Computed values

Compound, System, Functional, Remark, Result
bare Ta(110), "ordered monolayer of the thiol C12H23F3S (R-SH → RS* + ½ H2, R = 12,12,12-trifluorododecyl), 3.72 molecules per nm², 2 per cell", rev-vdW-DF2, this kind of calculation missed its lab check; such changes were mostly too negative, change in work function on coating -1.17 eV
unmodified AlN (10-10) surface, "ordered monolayer of the phosphonic acid C7H9O3P (R-PO(OH)2 → RPO3H* + H*, R = benzyl, H* on a surface anion), molecular coverage 2.59 nm⁻², 2 per periodic cell", BEEF-vdW on rev-vdW-DF2 geometries, "this kind of calculation missed its lab check; such changes were mostly too negative; protons moved, so the layer isn't quite the equation's product", "change in work function on coating (the step in the vacuum level, with no band bending) 0.61 eV"